Calculated properties

Br3 Cs2 F1 Pb1 (space group No. 71)
functional: r²SCAN+rVV10
electric field gradient V_zz at Cs: 2.68 ×10²¹ V/m²
electric field gradient asymmetry η at the cesium nucleus: 0.57
Cs quadrupolar coupling constant C_Q (absolute value): 0.222 MHz
highest nuclear quadrupole resonance frequency of cesium: 0.046 MHz
electric field gradient V_zz at Pb: -4.22 ×10²¹ V/m²
electric field gradient asymmetry η at the lead nucleus: 0.56

In1 Ru2 Y2 (space group No. 127)
functional: r2SCAN
electric field gradient V_zz at Y: 6.75 ×10²¹ V/m²
electric field gradient asymmetry η at the yttrium nucleus: 0.91
electric field gradient V_zz at Ru: -6.78 ×10²¹ V/m²
electric field gradient asymmetry η at the ruthenium nucleus: 0.71
Ru quadrupolar coupling constant C_Q (absolute value): 75.4 MHz
highest nuclear quadrupole resonance frequency of ruthenium: 20.9 MHz

Ga4 Sc1 Sr1 (space group No. 191)
functional: r2SCAN
electric field gradient V_zz at Sr: -0.46 ×10²¹ V/m²
electric field gradient asymmetry η at the strontium nucleus: 0.00
Sr quadrupolar coupling constant C_Q (absolute value): 3.39 MHz
highest nuclear quadrupole resonance frequency of strontium: 0.565 MHz
electric field gradient V_zz at Sc: 0.49 ×10²¹ V/m²
electric field gradient asymmetry η at the scandium nucleus: 0.00

K2AgTaS4 (space group Fddd)
functional: r²SCAN+rVV10
electric field gradient V_zz at Ta: -6.20 ×10²¹ V/m²
electric field gradient asymmetry η at the tantalum nucleus: 0.05
Ta quadrupolar coupling constant C_Q (absolute value): 475 MHz
highest nuclear quadrupole resonance frequency of tantalum: 102 MHz
electric field gradient V_zz at S: 5.24 ×10²¹ V/m²
electric field gradient asymmetry η at the sulfur nucleus: 0.20

Ni8 Sc1 Y3 (space group No. 160)
functional: r2SCAN
electric field gradient V_zz at Sc: -0.21 ×10²¹ V/m²
electric field gradient asymmetry η at the scandium nucleus: 0.00
Sc quadrupolar coupling constant C_Q (absolute value): 1.13 MHz
highest nuclear quadrupole resonance frequency of scandium: 0.243 MHz

N2 S1 Y3 (space group No. 194)
functional: r2SCAN
electric field gradient V_zz at N: 0.42 ×10²¹ V/m²
electric field gradient asymmetry η at the nitrogen nucleus: 0.00
N quadrupolar coupling constant C_Q (absolute value): 0.210 MHz
highest nuclear quadrupole resonance frequency of nitrogen: 0.157 MHz
electric field gradient V_zz at S: 2.93 ×10²¹ V/m²
electric field gradient asymmetry η at the sulfur nucleus: 0.00

Au1 Ba1 Sb1 Se3 (space group No. 11)
functional: r²SCAN+rVV10
electric field gradient V_zz at Ba: 4.26 ×10²¹ V/m²
electric field gradient asymmetry η at the barium nucleus: 0.85
Ba quadrupolar coupling constant C_Q (absolute value): 24.3 MHz
highest nuclear quadrupole resonance frequency of barium: 13.5 MHz
electric field gradient V_zz at Sb: -6.30 ×10²¹ V/m²
electric field gradient asymmetry η at the antimony nucleus: 0.29

Al3 Ga2 Zn3 (space group No. 71)
functional: r2SCAN
electric field gradient V_zz at Ga: -0.64 ×10²¹ V/m²
electric field gradient asymmetry η at the gallium nucleus: 0.78
Ga quadrupolar coupling constant C_Q (absolute value): 2.64 MHz
highest nuclear quadrupole resonance frequency of gallium: 1.45 MHz

O8 Si1 Sn6 (space group No. 186)
functional: r2SCAN
electric field gradient V_zz at Si: -0.21 ×10²¹ V/m²
electric field gradient asymmetry η at the silicon nucleus: 0.00

C16H12FNO2S (space group No. 2)
functional: r²SCAN+rVV10
electric field gradient V_zz at N: -8.11 ×10²¹ V/m²
electric field gradient asymmetry η at the nitrogen nucleus: 0.10
N quadrupolar coupling constant C_Q (absolute value): 4.01 MHz
highest nuclear quadrupole resonance frequency of nitrogen: 3.11 MHz
electric field gradient V_zz at S: 11.5 ×10²¹ V/m²
electric field gradient asymmetry η at the sulfur nucleus: 0.03

Co1 Pt1 (space group No. 141)
functional: r2SCAN
electric field gradient V_zz at Co: 4.45 ×10²¹ V/m²
electric field gradient asymmetry η at the cobalt nucleus: 0.00
Co quadrupolar coupling constant C_Q (absolute value): 45.2 MHz
highest nuclear quadrupole resonance frequency of cobalt: 9.68 MHz

Mn2 Ni1 Pd5 (space group No. 139)
functional: r2SCAN
electric field gradient V_zz at Mn: 0.51 ×10²¹ V/m²
electric field gradient asymmetry η at the manganese nucleus: 0.79
Mn quadrupolar coupling constant C_Q (absolute value): 4.05 MHz
highest nuclear quadrupole resonance frequency of manganese: 1.11 MHz
electric field gradient V_zz at Ni: 4.03 ×10²¹ V/m²
electric field gradient asymmetry η at the nickel nucleus: 0.00

Se3 Th1 Tl2 (space group No. 12)
functional: r²SCAN+rVV10
electric field gradient V_zz at Th: -3.21 ×10²¹ V/m²
electric field gradient asymmetry η at the thorium nucleus: 0.04
Th quadrupolar coupling constant C_Q (absolute value): 241 MHz
highest nuclear quadrupole resonance frequency of thorium: 72.3 MHz

NdOCl (space group P4/nmm)
functional: r2SCAN
electric field gradient V_zz at O: 0.132 ×10²¹ V/m²
electric field gradient asymmetry η at the oxygen nucleus: 0.00
O quadrupolar coupling constant C_Q (absolute value): 0.082 MHz
highest nuclear quadrupole resonance frequency of oxygen: 0.025 MHz
electric field gradient V_zz at Cl: -0.36 ×10²¹ V/m²
electric field gradient asymmetry η at the chlorine nucleus: 0.00

As4 Cr1 V2 (space group No. 12)
functional: r2SCAN
electric field gradient V_zz at V: -3.16 ×10²¹ V/m²
electric field gradient asymmetry η at the vanadium nucleus: 0.12
V quadrupolar coupling constant C_Q (absolute value): 3.97 MHz
highest nuclear quadrupole resonance frequency of vanadium: 0.850 MHz
electric field gradient V_zz at Cr: -0.91 ×10²¹ V/m²
electric field gradient asymmetry η at the chromium nucleus: 0.37

CePaAsN2 (space group I4mm)
functional: r2SCAN
electric field gradient V_zz at As: -2.84 ×10²¹ V/m²
electric field gradient asymmetry η at the arsenic nucleus: 0.00
As quadrupolar coupling constant C_Q (absolute value): 21.4 MHz
highest nuclear quadrupole resonance frequency of arsenic: 10.7 MHz
electric field gradient V_zz at N: -0.72 ×10²¹ V/m²
electric field gradient asymmetry η at the nitrogen nucleus: 0.28